First-principles data

Os2Al3 (space group I4/mmm), free-standing 0.99 nm diameter [110] nanowire, 25 atoms per repeat, as Al15Os10 by r2SCAN meta-GGA (remark: not checked against measurements; partly reconstructed from the ideal cut; magnetic here, unlike the bulk, perhaps spuriously) -> formation energy per atom relative to the parent bulk crystal at 0 K 0.918 eV per atom, (E − E_bulk)/A at 0 K (A the nominal surface area) 2.68 J/m2
single Ni adatom on 3% biaxially tensile-strained Cu(111) by r2SCAN+rVV10 -> nearest-neighbor Cu distance at the lowest-energy site 2.34 Å, perpendicular height over the clean surface's highest atom, in the most favorable site 1.76 Å, atoms-in-molecules (AIM) charge at the lowest-energy site 0.08 e, unsigned Hirshfeld spin moment of the adatom in its ground-state adsorption site 1.09 Bohr magnetons, hcp versus fcc hollow energy difference, hcp minus fcc 0.014 eV
(101)-oriented alpha-cristobalite SiO2 with 4.9 Q3 Si-OH surface sites per nm², band of the bend of OH bonded to Hf and Si (mixed with the Si-O stretch of OH bonded to Si; bend of OH bonded to Si; 2 modes per cell) at the reacting site before the step Hf-O-H* + Ti(OMe)4 → Hf-O-Ti(OMe)3* + MeOH (earlier: HfCl4 binds at O-H and loses Cl as HCl, then H2O replaces the grafted group's Cl with OH, releasing HCl (three times)), 1.6 nm² cell by r2SCAN+rVV10 (remark: such values missed their lab check in r2SCAN+rVV10) -> harmonic vibrational frequency of the band's lowest mode 996 cm-1, maximum harmonic wavenumber among the band's modes 1015 cm-1, harmonic frequency ω seen with the IR field perpendicular to the surface plane 996 cm-1, IR frequency in the harmonic approximation, with the E-field along the surface 1005 cm-1
OH-terminated m-ZrO2(-111) (4.5 bridging OH nm⁻²), surface Zr atom (bonded to 6 O; 1.4 Å below the adsorbate-free surface's top heavy atom) beside intact adsorbed NH3, coverage 0.75 per nm² by PBEsol ΔSCF on r2SCAN+rVV10 geometries (remark: its lab check passed, but had no case like this; its calibration, in a metal, may not carry over; a bond of the surface opens; less sure for a transition metal in a compound) -> binding energy E_b of the zirconium 3d5/2 level with respect to the vacuum level of the surface without adsorbates (calibrated to one measured line) 186.13 eV
Ru (space group Fm-3m), under a constant hydrostatic pressure of 8 GPa, in shear on (111) along [11-2], other stresses relaxed, stress and strain counted from the hydrostatic state by r2SCAN meta-GGA (remark: past the first instability in r2SCAN) -> enthalpy per atom relative to the unsheared state at a shear strain of 10.5% 72.7 meV atom⁻¹, enthalpy per atom relative to the unsheared state at a shear strain of 14% 128.1 meV atom⁻¹, enthalpy per atom relative to the unsheared state at a shear strain of 17.5% 194.6 meV atom⁻¹, enthalpy per atom relative to the unsheared state at a shear strain of 21% 267.8 meV atom⁻¹, enthalpy per atom relative to the unsheared state at a shear strain of 24.5% 341.6 meV atom⁻¹
Si (Fd-3m) with Mn on 1.56% of the Si sites (7.7×10²⁰ cm⁻³), periodic array of neutral dopants, at the undoped r2SCAN lattice, site symmetry -43m, no spin-orbit coupling by r2SCAN meta-GGA (remark: not checked against measurements; the valence band edge is ill-defined) -> ε̄_d(min) − E_V of the Mn d level in the conduction band, minority spin 1.60 eV, minority-spin Mn d conduction-band level bottom above the VBM 0.86 eV, top of the minority-spin Mn d level in the conduction band above the valence band edge 2.29 eV, minority-spin Mn d-level occupancy in the CB 0.0 %, Mn-projected weight of the minority-spin Mn d level within the conduction band 48 %
gaseous V(NCO)4, name: tetrakis(isocyanato)vanadium by binary-encounter-Bethe (BEB) theory on Hartree-Fock orbitals with an ωB97M-V threshold (remark: not checked against measurements; its ionization threshold is unsure) -> total electron-impact ionization cross section at 10 eV 0.0373 Å², total electron-impact ionization cross section at 12 eV 0.139 Å², total electron-impact ionization cross section at 15 eV 1.05 Å², total electron-impact ionization cross section at 20 eV 3.47 Å², total electron-impact ionization cross section at 30 eV 9.15 Å², total electron-impact ionization cross section at 50 eV 15.0 Å²
single Nb adatom at an A step (with a square microfacet) of Pt(111) by DFT (PBEsol) (remark: the same calculation in r2SCAN+rVV10 missed its lab check on metal adatoms; one such structure, met by chance) -> adsorption energy vs. the gas-phase atom in the incorporated or restructured geometry -9.549 eV
Pt single atom on defective free-standing 1H-TaS2 monolayer with one missing Ta atom, at the transition state for passing through by rev-vdW-DF2 -> sheet distortion energy (E_dist) 0.65 eV
gas-phase dissociative ionization e⁻ + SbH2(NHtBu) → SbH2⁺ + NHtBu + 2 e⁻ by B2GP-PLYP-D3(BJ)//ωB97X-D3(BJ) (remark: not checked against measurements) -> thermochemical onset at 0 K 10.96 eV
fifth transition state in the aqueous cleavage of the Si-N bond of SiF3-NHSi(OH)3 (a cluster model of silicon nitride) by water (helped by H3PO4), 3 further explicit waters, etchant at 1 mol/L, associative path; at this point: 2 H transfers by ωB97M-V/SMD//B3LYP-D4 -> Si-N Wiberg bond order (bond to the leaving group) 0.43, IAO charge on the central Si atom 1.95 e, leaving N atom charge (IAO) -0.97 e
amorphous In-Ga-Zn-O (In:Ga:Zn = 1:4:1), O atom (bonded to 1 In, 2 Ga and 1 Zn; 3.32 Å from the defect) at an O vacancy holding one H (charge -1; as H on metal; the missing O was bonded to 1 In and 2 Ga; nearest metals In at 1.7 Å, Ga at 1.9 Å, Ga at 1.9 Å, Ga at 3.2 Å and Ga at 3.6 Å) by r2SCAN meta-GGA (remark: such values missed their lab check; a learned potential made the glass; metals trap two of the electrons, and in HSE06 such forms are almost never as stable as charge +1) -> ¹⁷O quadrupolar coupling constant C_Q -3.25 MHz, asymmetry η_Q of the quadrupole coupling tensor 0.61